Simulation summary

r2SCAN+rVV10 run on SF6 adsorbed on the clean Pd(111) surface, adsorbed as the whole molecule, 0.95 per square nanometre finished: d_min(F_ads···Pd_surf), nonbonded = 2.97 angstrom, largest-magnitude change in S-F bond length on adsorption (signed) = 0.006 angstrom